DFT results

scandium pyrogermanate (space group No. 96); DFT (r2SCAN) (remark: without LO-TO splitting); ω_max(Γ): 935 cm⁻¹
BaSb2Nb2O9 (space group No. 139); MACE-MPA-0+D3(BJ) (machine-learned potential) (remark: without LO-TO splitting); ω_max(Γ): 750 cm⁻¹
AuCaBa6 (space group No. 139); DFT-PBEsol (remark: without LO-TO splitting); ω_max(Γ): 151 cm⁻¹
AlNaSi (space group No. 129), biaxially strained by +2% in the (001) plane; DFT-PBEsol (remark: without LO-TO splitting); ω_max(Γ): 384 cm⁻¹
ZrLi2Rb2S4 (space group No. 21); DFT-PBEsol (remark: without LO-TO splitting); ω_max(Γ): 466 cm⁻¹
LaZnAl2Si (space group I4mm); PET-OMAD-S (machine-learned potential) (remark: without LO-TO splitting); ω_max(Γ): 320 cm⁻¹
SnHgAg2STe3 (space group No. 9); PET-OMAD-S (machine-learned potential) (remark: without LO-TO splitting); ω_max(Γ): 288 cm⁻¹
AlNiFe2C (space group No. 123); DFT (LDA) (remark: without LO-TO splitting); ω_max(Γ): 727 cm⁻¹
NiV4Nb (space group No. 216); DFT-PBEsol (remark: without LO-TO splitting); ω_max(Γ): 404 cm⁻¹
TlLiKSb (space group No. 160); PBEsol+D3(BJ) (remark: without LO-TO splitting); ω_max(Γ): 387 cm⁻¹
Ir4ScMg (space group No. 216); DFT (LDA) (remark: without LO-TO splitting); ω_max(Γ): 286 cm⁻¹
Ga3Ir2RuSc3 (space group No. 189); SevenNet-l3i5 (machine-learned potential) (remark: without LO-TO splitting); ω_max(Γ): 252 cm⁻¹
Co3Pt8 (space group C2/m); SevenNet-l3i5 (machine-learned potential) (remark: without LO-TO splitting); ω_max(Γ): 223 cm⁻¹
ReTa8 (space group No. 139); PET-OMat-S (machine-learned potential) (remark: without LO-TO splitting); ω_max(Γ): 156 cm⁻¹
Ni4ZrHf2Si4 (space group No. 71); MACE-MPA-0 (machine-learned potential) (remark: without LO-TO splitting); ω_max(Γ): 377 cm⁻¹
AlGaZnS4 (space group No. 82), at p = 0.5 GPa; DFT-PBEsol (remark: without LO-TO splitting); ω_max(Γ): 450 cm⁻¹